A sheet of Mg2SnBr6 (-1.6% biaxial strain in its plane) was studied in HSE03, where its ionization energy equals 6.6 eV.
A sheet of Ba2SnGeSe4 was studied in HSE06@PBE (remark: doubtful), where its ionization energy equals 3.1 eV.
A two-dimensional structure of InSbSeTe2 was studied in r²SCAN (remark: doubtful), where its ionization energy equals 5.0 eV.
A sheet of TiSSe (on the lattice of SnSSe) was studied in HSE06 (remark: doubtful), where its ionization energy equals 6.3 eV.
A two-dimensional structure of GeSc2SeTe3 (biaxial strain ε∥ = -0.5%) was studied in rev-vdW-DF2 (remark: doubtful), where its ionization energy equals 4.9 eV.
A sheet of TiSn2S3Se3 (-0.5% uniaxial strain along a shortest lattice vector) was studied in HSE06 (remark: doubtful), where its ionization energy equals 6.6 eV.
Within PBEsol, a two-dimensional structure of InGaSe2 (remark: doubtful) is found to have an ionization energy of 6.1 eV.
Within PBEsol+D3, a two-dimensional structure of Zn2PBr (+1.5% uniaxial strain along the shortest lattice vector) (remark: doubtful) is found to have an ionization energy of 4.3 eV.
Within PBE, a two-dimensional structure of Tl2O (biaxial strain ε∥ = -1.5%) is found to have an ionization energy of 4.8 eV.
Within HSE06@PBE, a two-dimensional structure of In6Se5S (remark: doubtful) is found to have an ionization energy of 6.4 eV.
A two-dimensional structure of WMoSe4 was studied in r2SCAN+rVV10, where its ionization energy equals 5.5 eV.
A two-dimensional structure of CoCl2 (biaxial strain ε∥ = +1.2%) was studied in r²SCAN, where its ionization energy equals 7.0 eV.
Within LDA, a sheet of HfSSe (+1.5% biaxial strain in its plane) (remark: doubtful) is found to have an ionization energy of 5.9 eV.
A two-dimensional structure of ZrSn2S6 (at the lattice parameters of TiSn2S6) was studied in LDA, where its ionization energy equals 6.5 eV.
Within rev-vdW-DF2, a two-dimensional structure of Mo2SSe3 (remark: doubtful) is found to have an ionization energy of 5.3 eV.
Within PBEsol, a two-dimensional structure of ZnAu2SiS4 is found to have an ionization energy of 5.1 eV.
A two-dimensional structure of MnBi2Se4 was studied in SCAN, where its ionization energy equals 5.4 eV.
A two-dimensional structure of MoS2 (at the lattice parameters of MoSe2) was studied in PBEsol, where its ionization energy equals 5.8 eV.
A two-dimensional structure of Sb2SSeI2 (biaxial strain ε∥ = +3%) was studied in r2SCAN+D3(BJ), where its ionization energy equals 6.3 eV.
A two-dimensional structure of InB2N3 was studied in PBE, where its ionization energy equals 5.2 eV.
Within PBEsol, a two-dimensional structure of HfSe2 (+1.6% in-plane uniaxial strain perpendicular to the shortest lattice vector) is found to have an ionization energy of 5.5 eV.
A two-dimensional structure of GeSb2S4 (-1.2% in-plane uniaxial strain perpendicular to the shortest lattice vector) was studied in r2SCAN+rVV10 (remark: doubtful), where its ionization energy equals 5.1 eV.
Within HSE06, a sheet of GeBi2Te4 (+1% uniaxial strain along a shortest lattice vector) (remark: doubtful: the k-points may have missed a band edge, or a crossing of bands) is found to have an ionization energy of 5.5 eV.
Within PBEsol, a two-dimensional structure of Bi5SbTe9 (biaxial strain ε∥ = -1%) is found to have an ionization energy of 5.2 eV.